Compound, System, Theory, Remark, Reduction of the lattice thermal conductivity at 300 K [%], Added thermal resistivity at 300 K [m K/kW]
4H-CSi, "substitutional Rh impurity at the Si site (Rh_Si), 4H polytype, Si(h) site, q = +1, no phonon-carrier scattering, defect concentration 1×10²⁰ cm⁻³, directionally averaged", PBEsol (partly with r2SCAN force constants) + T-matrix and Boltzmann transport, "the same calculation in r2SCAN missed its lab check on dopants that give free carriers; the defect's scattering is probably a little low; from a small supercell, whose images affect the defect strongly", 62, 3.8